{"formula": "Cu1 Pt2", "sg": "No. 227", "xc": "r2SCAN+SOC", "density of states within about 0.2 eV of the Fermi level [states/eV per atom]": 0.471}
{"formula": "Ca1 Cu3 O4", "sg": "No. 65", "case": "-0.5% [010] uniaxial strain", "xc": "DFT-r2SCAN", "lattice constant a [Å]": 5.432, "lattice constant b [Å]": 10.78, "lattice constant c [Å]": 3.274, "density [g/cm³]": 5.109, "mean distance to the nearest neighbour [Å]": 1.987, "shortest distance from O to its first shell of neighbours [Å]": 1.914}
{"formula": "Ge1 Pt1 Zr1", "sg": "No. 62", "case": "+0.5% equibiaxial strain in (001)", "xc": "TASK", "density of states within about 0.4 eV of the Fermi level [states/eV per atom]": 0.196}
{"formula": "Cr1 P1 Se3", "sg": "No. 12", "xc": "DFT-r2SCAN", "density of states within about 0.2 eV of the Fermi level [states/eV per atom]": 0.390, "spin polarisation near the Fermi level [%]": 4.66, "largest spin moment on one atom [μB]": 3.033}
{"formula": "delafossite CuScO2", "sg": "R-3m", "xc": "DFT-HSE06", "electron effective mass [electron masses]": 0.67}
{"formula": "Ag1 Ga1 Hg2 S2 Se2", "sg": "No. 8", "xc": "LMBJ", "hole mass (harmonic mean over directions) [m_e]": 0.462}
{"formula": "F6 Na1 Rh1", "sg": "No. 148", "xc": "DFT-r2SCAN", "remark": "doubtful: the cell may not be fully relaxed", "volume [Å³ per atom]": 13.7}
{"formula": "As3 Ga1 In2", "sg": "No. 71", "xc": "DFT-r2SCAN", "density of states within about 0.2 eV of the Fermi level [states/eV per atom]": 0.544}
{"formula": "Li1 Te2 V1", "sg": "No. 194", "xc": "mTASK", "electron effective mass [electron masses]": 0.93}
{"formula": "A7 P", "sg": "R-3m", "case": "-3% biaxial strain in the (0001) plane", "xc": "r2SCAN+D3(BJ)", "reflectance at 589 nm [%]": 58.72, "refractive index at 589 nm": 4.611, "extinction coefficient at 589 nm": 3.632, "refractive index at 193 nm": 1.495, "extinction coefficient at 193 nm": 3.309, "lab value": "unstrained P (white, cubic, I-43m): refractive index 2.1463"}
{"formula": "ordered PbHf₀.₅Ti₀.₅O₃", "sg": "No. 225", "xc": "SevenNet-l3i5 (machine-learned potential)", "volume [Å³ per atom]": 13.4}
{"formula": "Al9In3N2", "sg": "P-3m1", "xc": "PET-MAD-S 1.6 (machine-learned potential)", "volume [Å³ per atom]": 17.3}